Computed values

LuAlTa2O8 (P2) was studied in r²SCAN, where its average distance d_avg from Lu to the 8 nearest atoms equals 2.439 Å and its average distance d_avg from Al to the 8 nearest atoms equals 2.272 Å.
orthorhombic Au5 Lu2 Y1 (Amm2, No. 38) was studied in PBEsol, where its average distance d_avg from Lu to the 8 nearest atoms equals 2.951 Å.